Ti₄Si₂CN (P3̄m1, No. 164) | r²SCAN (remark: without LO-TO splitting) | highest-frequency Γ mode without LO–TO splitting 647 cm^-1